Task: estimate the hybrid DFT (HSE06) result for PtAg9 (space group No. 47).
Answer: calculated bandgap energy 0.00 eV